one excess Mn atom in hydrogenated a-SiN at 20 at.% H, charge state 0, averaged over the lowest-energy site in each cell by r²SCAN+rVV10 on r²SCAN geometries (remark: not checked against measurements; the glass is a bond-switching model; the guest binds to a flaw of the glass in some cells) => insertion energy relative to bulk Mn 0.32 eV, incorporation energy relative to an isolated Mn atom -3.14 eV
tetragonal Ru2Al3 in I4/mmm, tungsten atom occupying an aluminum lattice site, lowest of the nonequivalent sites, elemental-reference or zero-vacancy-energy bounds for the rich limits, equilibrium with other compounds disregarded by DFT-r2SCAN (remark: not checked against measurements) => W impurity formation energy in the Ru-rich limit, referenced to bulk W -0.35 eV, W impurity formation energy in the Al-rich limit, referenced to bulk W 0.93 eV
PtAl2 in Fm-3m, B trapped at a vacancy of Al, B next to 3 Pt and 3 Al, including the vacancy's formation, B taken from α-rhombohedral B, removed Al referred to the pure element by r²SCAN+rVV10 on rescaled r²SCAN geometries (remark: not checked against measurements) => solution energy E_sol excluding zero-point energy 2.81 eV
orthorhombic nickel monosilicide in Pnma, vanadium atom occupying a silicon lattice site by RPBE on r²SCAN geometries (remark: not checked against measurements) => solution energy of V relative to bulk V and bulk Si 1.58 eV
cubic titanium monocarbide in Fm-3m, F bound to the C vacancy, fluorine absorbed from gaseous F2 at a site bordered by 6 Ti, counting the cost of creating the vacancy by moving one C to its elemental phase by PBEsol on rescaled r²SCAN geometries (remark: not checked against measurements) => solution energy E_sol excluding zero-point energy -3.40 eV, heat of solution with the ZPE correction calculated in r2SCAN -3.38 eV
GeSe2 glass, one He atom, lowest-energy site in one cell, centered 3.28 Å from the nearest atom of the pristine glass, shortest contact He–Se 3.29 Å by PBE0-D3(BJ) on r²SCAN+rVV10 geometries (remark: not checked against measurements; a learned potential made the glass) => E_sol (vs. free gas, < 0 if bound) -0.03 eV
hexagonal Ta2AlC in P63/mmc, molybdenum in an interstitial position by optB86b-vdW on r²SCAN geometries (remark: not checked against measurements) => heat of solution of Mo from bulk molybdenum 2.69 eV
IrO2 in P42/mnm, Fe on O's site, rich limits set by the pure elements or spontaneous vacancies, ignoring other compounds by RPBE on r²SCAN geometries (remark: not checked against measurements) => Fe impurity formation energy in the Ir-rich limit, referenced to bulk Fe 2.96 eV, Fe impurity formation energy in the O-rich limit, referenced to bulk Fe 3.87 eV
cubic hafnium mononitride in Fm-3m, He bound to the Hf vacancy, He with 6 N in its coordination shell, energy to create the vacancy included, uptake from He gas, Hf removed to a pure Hf reservoir by PBEsol on rescaled r²SCAN geometries (remark: not checked against measurements) => solution energy E_sol excluding zero-point energy 2.86 eV, heat of solution with the ZPE correction calculated in r2SCAN 2.95 eV
cubic cobalt disilicide in Fm-3m, osmium in an interstitial position by PBEsol on r²SCAN geometries (remark: not checked against measurements) => heat of solution of Os from bulk osmium 0.30 eV
single interstitial P atom in a-W36Si14N50, optimized from starting points in the largest free-volume pockets, avg. over sites by RPBE on r²SCAN geometries (remark: not checked against measurements; a learned potential made the glass; the glass settled further at some sites) => insertion energy relative to bulk P 0.41 eV
TaB2 in P6/mmm, Ag on Ta's site by DFT-r2SCAN (remark: not checked against measurements; the ideal crystal is unstable in this method) => solution energy of Ag relative to bulk Ag and bulk Ta 4.08 eV
trigonal divanadium nitride in P-31m, F bound to the V vacancy, F uptake from HF with H2 evolution, at a site bordered by 3 V and 1 N, counting the cost of creating the vacancy by moving one V to its elemental phase by r²SCAN+rVV10 on rescaled r²SCAN geometries (remark: not checked against measurements) => solution energy E_sol excluding zero-point energy 2.95 eV, heat of solution with the ZPE correction calculated in r2SCAN 2.89 eV
single interstitial Ge atom in a-La2O3, q = +3 e, Fermi level in mid-gap, arithmetic mean over the global-minimum sites of the cells by r²SCAN+rVV10 on r²SCAN geometries (remark: not checked against measurements; a learned potential made the glass; an electronic state is unsure; the glass settled further in some cells) => insertion energy relative to bulk Ge 0.38 eV, incorporation energy relative to an isolated Ge atom -3.68 eV
IrAl in Pm-3m, Cr on Ir's site by PBEsol on r²SCAN geometries (remark: not checked against measurements) => solution energy of Cr relative to bulk Cr and bulk Ir 1.42 eV
Ni interstitial in hydrogenated amorphous silicon (a-Si:H, 10 at.% H), charge state 0, averaged over the lowest-energy site in each cell by DD-PBE0 on r²SCAN geometries (remark: not checked against measurements; a learned potential made the glass; the glass settled further in some cells) => incorporation energy relative to an isolated Ni atom -4.82 eV
an extra In atom in amorphous Ta4N, relaxed from the largest voids, mean over sites by PBEsol on r²SCAN geometries (remark: not checked against measurements; a learned potential made the glass) => insertion energy relative to bulk In 0.60 eV
TiN in Fm-3m, Rh on Ti's site, rich limits set by the pure elements or spontaneous vacancies, ignoring other compounds by optB86b-vdW on r²SCAN geometries (remark: not checked against measurements) => Rh impurity formation energy in the Ti-rich limit, referenced to bulk Rh 5.02 eV, Rh impurity formation energy in the N-rich limit, referenced to bulk Rh 2.50 eV
cubic hafnium monocarbide in Fm-3m, ruthenium atom occupying a hafnium lattice site, rich limits from the elemental reference phases or the onset of spontaneous vacancy formation, neglecting secondary compound phases by optB86b-vdW on r²SCAN geometries (remark: not checked against measurements) => Ru impurity formation energy in the Hf-rich limit, referenced to bulk Ru 3.49 eV, Ru impurity formation energy in the C-rich limit, referenced to bulk Ru 2.07 eV
MgSiO3 glass, one H2O molecule, lowest-energy site in one cell, centered 2.4 Å from the nearest atom of the pristine glass, shortest contact H–O 1.79 Å by PBE0-D3(BJ) on r²SCAN+rVV10 geometries (remark: not checked against measurements; a learned potential made the glass; for the intact gas, which may also react with the glass) => E_sol (vs. free gas, < 0 if bound) -0.81 eV
single interstitial Ba atom in a-La2O3, q = +2 e, Fermi level in mid-gap, arithmetic mean over the global-minimum sites of the cells by HSE06 on r²SCAN geometries (remark: not checked against measurements; a learned potential made the glass; the glass settled further in some cells) => incorporation energy relative to an isolated Ba atom -4.66 eV
cubic purple gold in Fm-3m, gallium atom occupying an aluminum lattice site by RPBE on r²SCAN geometries (remark: not checked against measurements) => solution energy of Ga relative to bulk Ga and bulk Al 0.35 eV
cubic OsAl in Pm-3m, vanadium atom occupying an osmium lattice site by DFT-r2SCAN (remark: not checked against measurements) => solution energy of V relative to bulk V and bulk Os 0.33 eV
hexagonal Ta5N6 in P63/mcm, rhenium atom occupying a tantalum lattice site, lowest-energy inequivalent site by DFT-r2SCAN (remark: not checked against measurements; the ideal crystal is unstable in this method) => solution energy of Re relative to bulk Re and bulk Ta 2.57 eV
orthorhombic molybdenum mononitride in Pnma, Br bound to the Mo vacancy, V_Mo-trapped Br, 5 Mo/6 N coordination, host N relaxed away from lattice sites, V_Mo formation counted, referenced to Br2(g) and pure Mo by RPBE on rescaled r²SCAN geometries (remark: not checked against measurements; the defect's cell may have distorted, which slightly raises its energy; the small cell strains the trapped impurity, raising its energy) => solution energy E_sol excluding zero-point energy 6.38 eV, heat of solution with the ZPE correction calculated in r2SCAN 6.41 eV
trigonal Ni2Al3 in P-3m1, iodine in an interstitial position, lowest-energy site, I referenced to HI with H2 as by-product by RPBE on rescaled r²SCAN geometries (remark: not checked against measurements; the lowest interstitial has a host atom off its site, which may take a high barrier to reach; in the undisturbed crystal it would dissolve less, bind to vacancies much more strongly and perhaps move faster) => solution energy E_sol excluding zero-point energy 4.42 eV, heat of solution with the ZPE correction calculated in r2SCAN 4.43 eV
WSi2 in I4/mmm, Bi on W's site by DFT-r2SCAN (remark: not checked against measurements; may not be converged with the cell's size) => solution energy of Bi relative to bulk Bi and bulk W 8.49 eV
hexagonal niobium disilicide in P6222, copper atom occupying a silicon lattice site, rich limits from the elemental reference phases or the onset of spontaneous vacancy formation, neglecting secondary compound phases by DFT-r2SCAN (remark: not checked against measurements) => Cu impurity formation energy in the Nb-rich limit, referenced to bulk Cu 0.36 eV, Cu impurity formation energy in the Si-rich limit, referenced to bulk Cu 1.16 eV
cubic rhodium aluminide in Pm-3m, germanium atom occupying an aluminum lattice site by RPBE on r²SCAN geometries (remark: not checked against measurements) => solution energy of Ge relative to bulk Ge and bulk Al 1.79 eV
GeS2 glass, one Ne atom, lowest-energy site in one cell, centered 3.22 Å from the nearest atom of the pristine glass, shortest contact Ne–S 3.23 Å by r²SCAN+rVV10 (remark: not checked against measurements; a learned potential made the glass; a lower site may be missing) => E_sol (vs. free gas, < 0 if bound) -0.13 eV, vibrational zero-point contribution to the solution energy E_sol 0.01 eV
hexagonal molybdenum monocarbide in P-6m2, silicon atom occupying a carbon lattice site by RPBE on r²SCAN geometries (remark: not checked against measurements) => heat of solution of silicon (references: bulk Si, diamond-phase carbon) 2.69 eV
trigonal tantalum hemicarbide in P-3m1, vanadium atom occupying a tantalum lattice site, rich limits from the elemental reference phases or the onset of spontaneous vacancy formation, neglecting secondary compound phases by optB86b-vdW on r²SCAN geometries (remark: not checked against measurements) => V impurity formation energy in the Ta-rich limit, referenced to bulk V 0.50 eV, V impurity formation energy in the C-rich limit, referenced to bulk V -0.49 eV